* the reaction BH3* + Cl* → BH2* + HCl* on Rh(111): RPBE//rev-vdW-DF2 (remark: probably too high; only an estimate, as no saddle converged) activation barrier from the separately adsorbed reactants 1.25 eV
* CH3NC(CH3)O* + O* -> CH3NC(CH2)O* + OH* on Ru (10-11): RPBE//rev-vdW-DF2 (remark: the barrier may be too low, as DFT didn't follow the whole path) activation barrier from the separately adsorbed reactants 1.30 eV